First-principles data

1. S vacancy near the interface of amorphous HfO2 on single-layer MoS2, in monolayer MoS2, 1.5 Å from interface 2, coordinated by 3 Mo: HSE06+D3(BJ) (remark: one site in one model) net spin moment of the cell at charge 0 0.00 μ_B, minimum molybdenum–molybdenum separation across the vacancy in the 0 charge state 3.06 angstrom
2. a Ge dangling bond (backed by three Ge) with N in place of the Ge near the interface of Al2O3 on Ge(001), 0.3 Å into the Ge from interface 1, the upper (001) face of Ge against Al2O3: DFT-HSE06 (remark: one site in one model; the defect moves or rebonds away from this site) net spin moment of the cell at charge +2 0.00 μ_B, d(N–Ge), shortest bond of the N atom, q = +2 1.878 angstrom, IAO charge on the nitrogen atom (q = +2) -0.86 e
3. V_O–N complex near the a-Al2O3/a-InGaZn4O7 interface, in the amorphous Al2O3, 0.4 Å away from interface 2: DFT-HSE06 (remark: one site in one model) net spin moment of the cell at charge -1 0.00 μ_B, d(N–Al), shortest bond of the N atom, q = -1 1.832 angstrom, IAO charge on the nitrogen atom (q = -1) -1.18 e
4. V_O–N complex near the a-SiO2/a-InGaZnO4 interface, model 2, in the amorphous SiO2, 1.7 Å away from interface 1: DFT-HSE06 (remark: one site in one model) net spin moment of the cell at charge 0 1 μ_B, d(N–Si), shortest bond of the N atom, q = 0 1.71 angstrom, IAO charge on the nitrogen atom (q = 0) -0.79 e, max. Hirshfeld spin per atom (N, q = 0) 0.76 μ_B
5. one Se atom on a free-standing trigonal prismatic (1H) WS2 monolayer with one top-plane S atom removed, permeation TS: r2SCAN+rVV10 (remark: bonds of the sheet break open; the guest pulls one of the sheet's atoms from its place) total spin moment Ms 0.00 μ_B
6. interstitial H near the a-HfO2/a-In2O3 interface, depth of 0.9 Å in amorphous HfO2 from interface 2, 1 O neighbor(s) in charge state +1, 2 In neighbor(s) in charge state -1: DFT-HSE06 (remark: one site in one model) net spin moment of the cell at charge +1 0.00 μ_B, d(H–O), shortest bond of the H atom, q = +1 1.024 angstrom, IAO charge on the hydrogen atom (q = +1) 0.36 e
7. V_O–H complex near the a-HfO2/a-In3GaZn2O8 interface, in the amorphous In3GaZn2O8, 1.2 Å away from interface 1: DFT-HSE06 (remark: one site in one model; the passivant doesn't stay bonded at the defect) net spin moment of the cell at charge +2 1 μ_B, d(H–O), shortest bond of the H atom, q = +2 0.995 angstrom, IAO charge on the hydrogen atom (q = +2) 0.36 e, max. Hirshfeld spin per atom (In, q = +2) 0.38 μ_B
8. V_O–H complex near the a-HfO2/a-InGaZn4O7 interface, in the amorphous InGaZn4O7, 0.6 Å away from interface 1: DFT-HSE06 (remark: one site in one model; the passivant doesn't stay bonded at the defect; its depth differs with its charge) net spin moment of the cell at charge +3 0.00 μ_B, d(H–O), shortest bond of the H atom, q = +3 0.973 angstrom, IAO charge on the hydrogen atom (q = +3) 0.38 e
9. interstitial H near the a-Al2O3/a-InGa3Zn2O8 interface, distance to interface 1 = 0.6 Å, in a-InGa3Zn2O8, CN(O) = 1 at q = +1, CN(Ga) = 1 and CN(Zn) = 1 at q = -1: DFT-HSE06 (remark: one site in one model; its depth differs with its charge) net spin moment of the cell at charge -1 0.00 μ_B, d(H–Ga), shortest bond of the H atom, q = -1 1.564 angstrom, IAO charge on the hydrogen atom (q = -1) -0.24 e
10. missing O atom near the interface of a Si2N2O film on Si(001), interface 2, depth 1.8 Å into a-Si2N2O, 2 silicon neighbors: DFT-HSE06 (remark: one site in one model) net spin moment of the cell at charge +2 0.00 μ_B, minimum silicon–silicon separation across the vacancy in the +2 charge state 4.30 angstrom
11. a Si dangling bond (backed by three Si) near the interface of HfO2/nitrided SiO2 on Si(001), 0.5 Å into the Si from interface 4, the lower (001) face of Si against SiO2: DFT-HSE06 (remark: one site in one model) net spin moment of the cell at charge 0 1 μ_B, minimum bond length at the Si atom (Si–Si bond), charge state 0 2.346 angstrom, IAO charge on the silicon atom (q = 0) -0.03 e, max. Hirshfeld spin per atom (Si, q = 0) 0.55 μ_B
12. interstitial hydrogen close to the interface of nitridated SiO2 on the polar faces of 4H-SiC, nitrided SiO2/4H-SiC(000-1) interface 2 (C face), 1.2 Å into the a-SiO2, bound to 1 N in the +1 charge state and 1 C in the -1 state: DFT-HSE06 (remark: one site in one model) net spin moment of the cell at charge -1 0.00 μ_B, d(H–C), shortest bond of the H atom, q = -1 1.092 angstrom, IAO charge on the hydrogen atom (q = -1) 0.20 e
13. near-interface O vacancy with added NH, for a-Al2O3 on a-InGaZnO4, in the amorphous InGaZnO4, 6.4 Å away from interface 1: DFT-HSE06 (remark: one site in one model; the passivant doesn't stay bonded at the defect) net spin moment of the cell at charge +4 2 μ_B, max. Hirshfeld spin per atom (N, q = +4) 0.84 μ_B
14. W on an outer site of N in free-standing monolayer WSi2N4: DFT-HSE06 (remark: such sites, shapes and spins missed their lab check) net spin polarization N_↑ − N_↓ in the 0 charge state 3 μ_B, net spin polarization N_↑ − N_↓ in the -1 charge state 2 μ_B
15. a vacancy of W in free-standing monolayer 2H-WTe2: DFT-HSE06 (remark: such sites, shapes and spins missed their lab check) net spin polarization N_↑ − N_↓ in the 0 charge state 4 μ_B, net spin polarization N_↑ − N_↓ in the -1 charge state 5 μ_B
16. V_O–N complex near the a-HfO2/a-InGa3Zn2O8 interface, in the amorphous HfO2, 1.0 Å away from interface 1: DFT-HSE06 (remark: one site in one model) net spin moment of the cell at charge +1 0.00 μ_B, d(N–O), shortest bond of the N atom, q = +1 1.524 angstrom, IAO charge on the nitrogen atom (q = +1) -0.69 e
17. N vacancy in the near-interface region of Si3N4 on polar-face Al0.25Ga0.75N, 5.8 Å into Al0.25Ga0.75N from interface 2, N-polarity (000-1) face of Al0.25Ga0.75N touching Si3N4, 2 bonds to Al and 2 to Ga: DFT-HSE06 (remark: one site in one model) net spin moment of the cell at charge +2 1 μ_B, minimum gallium–gallium separation across the vacancy in the +2 charge state 3.45 angstrom, max. Hirshfeld spin per atom (Ga, q = +2) 0.19 μ_B
18. one H2 molecule on free-standing graphene with a six-atom hole (one ring), dissociated and chemisorbed: r2SCAN+rVV10 (remark: one such state, which may not be the lowest) total spin moment Ms 0.00 μ_B, size of the largest atomic moment that opposes the main one (in its PAW sphere) 0.57 μB, size of the largest atomic moment (in its PAW sphere) 0.57 μB
19. missing N atom near the interface of a Si4O5N2 film on Si(001), interface 1, depth 1.7 Å into a-Si4O5N2, 3 silicon neighbors: DFT-HSE06 (remark: one site in one model) net spin moment of the cell at charge 0 1 μ_B, minimum silicon–silicon separation across the vacancy in the 0 charge state 2.56 angstrom, max. Hirshfeld spin per atom (Si, q = 0) 0.39 μ_B
20. Si dangling bond (backed by three O) with added H near the interface of SiO2 on Si0.75Ge0.25(110) strained to Si, in the amorphous SiO2, 4.3 Å away from interface 2: DFT-HSE06 (remark: one site in one model) net spin moment of the cell at charge 0 0.00 μ_B
21. O-substitutional S in freestanding ML SnO: DFT-HSE06 (remark: such sites, shapes and spins missed their lab check) net spin polarization N_↑ − N_↓ in the -2 charge state 0.0 μ_B, separation between the S atom and its closest neighbour, Sn, for q = -2 2.57 angstrom, net atomic charge of S from Bader analysis, charge state -2 -1.07 e
22. interstitial O near the interface of SiO2 on Si(001) under 1.5% biaxial compression, 8.1 Å into the Si from interface 1, bonded to 2 Si at charge 0: DFT-HSE06 (remark: one site in one model) net spin moment of the cell at charge 0 0.00 μ_B, d(O–Si), shortest bond of the O atom, q = 0 1.616 angstrom, IAO charge on the oxygen atom (q = 0) -0.92 e
23. undercoordinated O with one Al neighbor near the interface of amorphous Al2O3 on monolayer MoS2, in the amorphous Al2O3, 0.3 Å away from interface 2: HSE06+D3(BJ) (remark: one site in one model) net spin moment of the cell at charge -1 0.00 μ_B, d(O–Al), shortest bond of the O atom, q = -1 1.713 angstrom, IAO charge on the oxygen atom (q = -1) -1.00 e
24. Si on Mo's site in free-standing monolayer 2H-MoS2: DFT-HSE06 (remark: the spin is unsure; such sites, shapes and spins missed their lab check) net spin polarization N_↑ − N_↓ in the +1 charge state 3 μ_B, net spin polarization N_↑ − N_↓ in the 0 charge state 2 μ_B
25. near-interface O dangling bond bonded to two Hf for a-HfO2 on 1L-WSe2, in the amorphous HfO2, 1.6 Å away from interface 1: HSE06+D3(BJ) (remark: one site in one model) net spin moment of the cell at charge -1 0.00 μ_B, d(O–Hf), shortest bond of the O atom, q = -1 1.975 angstrom, IAO charge on the oxygen atom (q = -1) -0.76 e
26. O vacancy near the interface of ZrO2/SiO2 on the Si(001) substrate, in a-SiO2, 2.2 Å from the Si(001)/SiO2 interface (top Si face, interface 1), site bonded to 2 Si: DFT-HSE06 (remark: one site in one model) net spin moment of the cell at charge +1 1 μ_B, minimum silicon–silicon separation across the vacancy in the +1 charge state 2.93 angstrom, max. Hirshfeld spin per atom (Si, q = +1) 0.61 μ_B
27. an O vacancy near the interface of amorphous Al2O3 on bixbyite In2O3(001), 1.9 Å into the amorphous Al2O3 from interface 2, at a site bonded to 3 Al: DFT-HSE06 (remark: one site in one model) net spin moment of the cell at charge 0 0.00 μ_B, minimum aluminum–aluminum separation across the vacancy in the 0 charge state 2.60 angstrom
28. Al_Mo in free-standing monolayer 2H-MoTe2: DFT-HSE06 (remark: the spin is unsure; such sites, shapes and spins missed their lab check) net spin polarization N_↑ − N_↓ in the +1 charge state 4 μ_B, net spin polarization N_↑ − N_↓ in the 0 charge state 3 μ_B
29. a-HfO2/a-InGaZnO4 interface with a nearby oxygen vacancy, layer: amorphous InGaZnO4, distance from interface 2: 5.2 Å, bonded atoms: 1 Ga + 2 In: DFT-HSE06 (remark: one site in one model) net spin moment of the cell at charge +1 1 μ_B, shortest distance between neighbouring atoms across the vacancy, Ga-In, charge state +1 3.15 angstrom, max. Hirshfeld spin per atom (In, q = +1) 0.36 μ_B
30. H_i near the interface of Al0.5Ga0.5N grown pseudomorphically on GaN(0001), in GaN, 5.3 Å from the Ga-face GaN(0001)/Al0.5Ga0.5N interface (no. 1), bonded to 1 N for q = +1 and 3 Ga for q = -1: DFT-HSE06 (remark: one site in one model) net spin moment of the cell at charge +1 0.00 μ_B, d(H–N), shortest bond of the H atom, q = +1 1.005 angstrom, IAO charge on the hydrogen atom (q = +1) 0.24 e
31. single S atom adsorbed on a suspended h-BN monolayer: DFT-HSE06 (remark: such sites, shapes and spins missed their lab check) net spin polarization N_↑ − N_↓ in the +1 charge state 1 μ_B, separation between the S atom and its closest neighbour, N, for q = +1 1.78 angstrom, net atomic charge of S from Bader analysis, charge state +1 0.37 e, net spin polarization N_↑ − N_↓ in the 0 charge state 0.0 μ_B, separation between the S atom and its closest neighbour, N, for q = 0 1.87 angstrom, net atomic charge of S from Bader analysis, charge state 0 -0.23 e
32. N on S's site in free-standing monolayer GeS (puckered): DFT-HSE06 (remark: such sites, shapes and spins missed their lab check) net spin polarization N_↑ − N_↓ in the -1 charge state 0.0 μ_B, separation between the N atom and its closest neighbour, Ge, for q = -1 1.89 angstrom, net atomic charge of N from Bader analysis, charge state -1 -1.62 e